| Formula | Symmetry | Case | Functional | Remark | Result |
|---|---|---|---|---|---|
| RhSi | #62 | vacancy-mediated cobalt diffusion, at a Rh lattice site with a paired Rh vacancy, cell axes ordered b < a < c | PBEsol on r2SCAN geometries | not checked against measurements; an upper bound; activation energies built on it missed their lab check | migration barrier (along [010]) 3.05 eV; upper bound on the migration barrier (within the (001) plane) 3.05 eV; upper bound on the migration barrier (in all three dimensions) 3.29 eV; top of the highest hop in which the guest moves (above the lowest guest-vacancy pair) 3.24 eV |
| Hf0.5Zr0.5O2:Y,F (Pbcn, Y cation fraction 3.12%, F anion fraction 1.56%) | - | zero external stress, random alloy modelled by one Zr16Hf15YO63F SQS | r2SCAN+rVV10 | - | effective coordination number of O 2.9; mean bond length of O 2.090 Å; effective coordination number of F 3.0; mean bond length of F 2.211 Å |
| 3C-SiC (F-43m) with Cd on 6.25% of the Si sites (3.0×10²¹ cm⁻³) | - | periodic array of neutral dopants, at the undoped r2SCAN lattice, no spin-orbit coupling | r2SCAN meta-GGA | not checked against measurements; its carriers are neither clearly free nor bound; the valence band edge is ill-defined | theoretical mean energy of the lowest minority-spin impurity band in the gap (above the valence band edge) 0.29 eV; theoretical bottom of the lowest minority-spin impurity band in the gap (above the valence band edge) 0.12 eV; theoretical top of the lowest minority-spin impurity band in the gap (above the valence band edge) 0.85 eV; filling of the lowest minority-spin impurity band in the gap 90 %; share on Cd of the lowest minority-spin impurity band in the gap 21 %; share on Cd's neighbors of the lowest minority-spin impurity band in the gap 43 % |
| wurtzite ZnO | #186 | Ag_Zn-Vac_O pair, spin-polarized, total moment 0 μB at charge state +1 and 1 μB at charge state 0 | DD-r2SCAN | one charge is never the lowest (negative U); from an extrapolated curve; such barriers missed their lab check, and real ones can be far lower | classical capture barrier from the configuration-coordinate curves (electron capture at charge +1) 0.00 eV; Marcus capture barrier (electron capture at charge +1) 0.00 eV; Marcus capture barrier (hole capture at charge 0) 0.24 eV |
| bare W(110) plus 14.2 F/nm² | - | one impact of a neutral 25 eV Ar atom, incident along the normal, aimed at a point 0.1 Å from the middle of the widest gap between the top atoms, on a line that passes 1.92 Å from F 1.6 Å above the top and 1.74 Å from F 1.2 Å above the top, slab at 0 K, at the moment of the greatest force on the projectile | r2SCAN molecular dynamics | one trajectory, not a mean | force on the projectile 47.9 eV/Å; distance from the projectile to the nearest W atom 1.66 Å; depth of the projectile (below the host's highest atom, negative above it) -1.22 Å; kinetic energy of the projectile 3.03 eV |
| clean (2×2)-reconstructed InAs(111)B surface | - | reaction Sb(CH3)3(g) → Sb(CH3)2* + CH3* (dissociative adsorption) at two atoms of one trimer (bare As and bare As), periodic surface cell, 1.92 nm² | HSE06-D3(BJ)//r2SCAN+rVV10 | r2SCAN+rVV10 missed its lab check on barriers | activation barrier (from the adsorbed state) 2.62 eV; transition-state energy (relative to the separated reactants) 1.75 eV; overall barrier (largest rise from any state to a later one) 2.62 eV |
| amorphous gallium zinc oxide with an atomic Ga:Zn ratio of 1:5 | - | O atom (of a hydroxyl; neighbours Ga at 1.93 Å (which has 4 O), Zn at 2.13 Å (4 O), Zn at 2.19 Å (4 O); H at 0.993 Å; 0.99 Å from the defect) at interstitial H (charge +1; as a hydroxyl; nearest metals Zn at 2.4 Å, Ga at 2.5 Å, Zn at 2.6 Å, Ga at 2.6 Å and Zn at 2.8 Å), spectrum broadened by 1 eV, photon energies calibrated using the experimental ZnO peak | r2SCAN with a full core hole | not checked against measurements; a learned potential made the glass | peak cross-section of the O K-edge absorption (1st of 2 peaks) 1.66 Mb; peak cross-section of the O K-edge absorption (2nd of 2 peaks) 0.36 Mb |
| *N2H4 → *NH2NH + *H on C6H6*-precovered Mo(321), 1.2 C6H6* nm⁻² | - | cell cross-section 1.67 nm^2 | optB88-vdW//rev-vdW-DF2 | the same calculation in rev-vdW-DF2 missed its lab check on clean surfaces' barriers | activation barrier from the adsorbed reactant 0.57 eV; reverse activation barrier from the separately adsorbed products 1.75 eV |
| a C dangling bond (backed by three Si) near the interface of SiO2 on the polar faces of 4H-SiC | - | 0.8 Å into the 4H-SiC from interface 2, the C face, (000-1), of 4H-SiC against SiO2, total charge 0, reaction: C• + H2 → C-H + H | HSE06 hybrid DFT | one path at one site in one model; this method missed its lab check | reaction energy from separated reactants to separated products 0.19 eV |
| Si3N4 on the polar faces of GaN | - | N vacancy (charge -1; 3.3 Å into the GaN from the interface at the N face (000-1) of GaN; nearest its centre are Ga at 1.7 Å, Ga at 1.8 Å and Ga at 1.9 Å) in a stack | PBEsol on HSE06 geometries | atoms' shifts narrowly missed their lab check; one small model of the interface | initial-state Ga 2p binding-energy shift caused by the defect (one atom 1.7 Å from the defect's centre) -0.11 eV; initial-state Ga 2p binding-energy shift caused by the defect (one atom 1.8 Å from the defect's centre) -0.18 eV; initial-state Ga 2p binding-energy shift caused by the defect (one atom 1.9 Å from the defect's centre, the lower in value of 2 sorts there) -0.62 eV; initial-state Ga 2p binding-energy shift caused by the defect (one atom 1.9 Å from the defect's centre, the higher in value of 2 sorts there) -0.27 eV; initial-state N 1s binding-energy shift caused by the defect (one atom 2.9 Å from the defect's centre) -0.27 eV; initial-state N 1s binding-energy shift caused by the defect (one atom 3.1 Å from the defect's centre, the lower in value of 2 sorts there) -0.29 eV |
| a free-standing (011) film of 12 cation layers cut from polar orthorhombic (Pca21) Hf0.5Zr0.5O2 | - | polar axis c, Hf and Zr in alternate planes, bare | r2SCAN+rVV10 | not checked against measurements; includes the effect of the field from its faces' net charge; it may have no barrier to the lower form; only metastable | excess stress per face along the cell's 5.25 Å edge (positive if tensile) -2.60 N/m; excess stress per face perpendicular to the cell's 5.25 Å edge (positive if tensile) 2.28 N/m; magnitude of the shear excess stress per face along the cell's 5.25 Å edge 1.78 N/m |
| wurtzite AlN | P63mc | C on N's site next to Mg on Al's site, charge 0, spin 1, about Cs symmetry, nucleus: Al with 3 N at 1.86 to 1.90 Å and 1 C at 1.95 Å, 1.95 Å from the atom with the most spin | HSE06 hybrid DFT | the ground state is unsure | quadrupole coupling eQVzz/h of ²⁷Al 3.94 MHz; field-gradient asymmetry η 0.26; net spin on the atom (in its Voronoi cell) 0.007 electrons; net s spin on the atom (in its PAW sphere) -0.005 electrons; net p spin on the atom (in its PAW sphere) -0.008 electrons; net d spin on the atom (in its PAW sphere) 0.008 electrons |